With DFT-r2SCAN, we obtain for ordered Mg₀.₂Zn₀.₈Rh in P4/mmm a lattice constant a of 3.008 Å, a lattice parameter c of 15.01 Å, a density of 9.785 g/cm³, a mean distance to the closest neighbouring atom of 2.593 Å and a minimum nearest-neighbour distance of 2.578 Å.
Calculations on a Se dopant on a Te site in AlCsTe₂ in C2/c (1 out of 24) with r2SCAN+D3(BJ) (remark: doubtful: it includes the strain energy of another functional's geometry) yield a ΔE_sub of -0.71 eV.
With DFT-r2SCAN, we obtain for a neutral missing Ge atom (site 1 of 3) in PdPt₃Ca₂Ge₄ in P4̄m2 (30-atom supercell) an average displacement of first-nearest-neighbor atoms away from the defect site of 0.042 Å and a maximum host-atom displacement of 0.084 Å.
Calculations on GaAlAg₄Y₆ in C2/m with DFT-r2SCAN yield an electronic DOS in a window of about ±0.4 eV centered on the Fermi energy of 0.727 states/eV per atom, a Voigt–Reuss–Hill shear modulus of 29.82 GPa, a Hill-averaged Young's modulus of 78.49 GPa, an E_mix (ref. Y₃Ag₂Al and Y₃Ag₂Ga, both P3̄m1) of 0.143 meV per atom, a Poisson's ratio from the Hill-averaged bulk and shear moduli of 0.316 and a speed of sound (longitudinal, polycrystalline) of 4.229 km/s.